Simulation summary

formula	space group	system	theory	remark	result
Sr2P	Fd-3m	-	OFR2	-	density of states within about 0.4 eV of the Fermi level 0.463 states/eV per atom
CuGaSn3O8	Cm	-	r2SCAN	-	lattice constant a 9.507 Å; lattice constant b 6.191 Å; lattice constant c 5.409 Å
MgSc3O	Pm-3m, #221	neutral vacancy on the Sc sublattice (V_Sc), relative to the pure elements, supercell of 40 atoms	OFR2	doubtful: it includes the strain energy of another functional's geometry	defect formation energy 1.7 eV
BaSrPdGa	R3m	(11-20) surface, 4.4 Å film	rev-vdW-DF2	doubtful: it includes the strain energy of another functional's geometry	surface energy 0.6 J/m2
InAl2C	P6_3/mmc, #194	-	r2SCAN	-	density of states within about 0.4 eV of the Fermi level 0.155 states/eV per atom
IrCu7	Fm-3m, #225	Ni substituting for Cu (Ni_Cu) (next to 10 Cu and 2 Ir), 1 in every 28 substituted	HSE06	-	density of states within about 0.4 eV of the Fermi level 0.344 states/eV per atom
HfGeO4	Cmmm	(010) surface, 13.3 Å film	HSE06@PBE	-	theoretical band gap 3.2 eV
Si6GeSn5	Cm	neutral Si-on-Sn antisite (site 4 of 5), 36-atom cell, from the pure elements	PET-OMAD-S (machine-learned potential)	-	defect formation energy -0.1 eV
elpasolite cesium sodium yttrium chloride	-	neutral vacancy on the Cs sublattice (V_Cs), 30-atom simulation cell	LDA	doubtful	net spin moment of the cell 0.000 μB; largest spin moment on one atom 0.000 μB
lead palladium oxide	Imma, #74	neutral vacancy on the Pd sublattice (V_Pd), 32-atom simulation cell	r²SCAN+rVV10	-	density of states within about 0.4 eV of the Fermi level 0.326 states/eV per atom
Ag2HgGeS2Te2	Fmm2, #42	(110) surface, 15.0-Å-thick slab	HSE12	-	theoretical smallest direct gap 1.567 eV
ordered Ga0.5Al0.5As	Imm2, #44	(100) surface, 9.3-Å-thick slab	HSE06	doubtful: this k-mesh is coarse for a metal	electron affinity 4.6 eV
Cs2PbF6	P-3m1	(11-20) surface, 12.8 Å film	PBEsol	-	electron affinity 4.7 eV
trigonal Sc2C	P-3m1	sodium atom occupying a scandium lattice site, 1 in 18	r2SCAN	-	lattice constant a 3.334 Å; lattice constant c 5.698 Å; mean distance from the doped site to its 3 nearest neighbours 2.571 Å; change in volume per atom 1.310 %
BiIn2Sb3Te9	P1	neutral Sb-on-In antisite (site 1 of 2), 30-atom cell, from the pure elements	PET-MAD-S 1.6 (machine-learned potential)	doubtful: it includes the strain energy of another functional's geometry	defect formation energy 0.6 eV
six-layer hexagonal barium ruthenate	-	Y substituting for Ba (Y_Ba) (site 1 of 2), 1 in every 6 substituted	SevenNet-0 (machine-learned potential)	-	substitution energy -1.1 eV
Nb5Mo4Cu	P4/mmm, #123	neutral vacancy on the Mo sublattice (V_Mo) (8-fold site), relative to the pure elements, supercell of 40 atoms	SevenNet-0 (machine-learned potential)	-	defect formation energy 2.4 eV
YFe4Si2	P4_2/mnm, #136	-	PBEsol+DMFT	-	theoretical band gap 0.0 eV
Cd2Hg2STe3	R3m	Se substituting for S, 1 in 4	r²SCAN+D3(BJ)-ATM	-	theoretical gap between filled and empty levels 0.000 eV
La3Cu2Zn	P4/mmm, #123	-	PET-OMAD-S (machine-learned potential)	without LO-TO splitting	top optical phonon 126 cm-1
SrAgIn2Sn	I4mm, #107	(100) surface, 9.2-Å-thick slab	HSE06	-	work function 3.8 eV
cuprous oxide	Pn-3m, #224	Ga substituting for Cu (Ga_Cu), 1 in every 16 substituted	PET-OMat-S (machine-learned potential)	-	substitution energy -0.1 eV
ordered ZnSe0.5Te0.125S0.375	R3m, #160	-	AM05	-	mean electron mass 0.12 m_e
V2CoNi5	I4/mmm, #139	-	PBEsol	-	energy of formation -0.2 eV/atom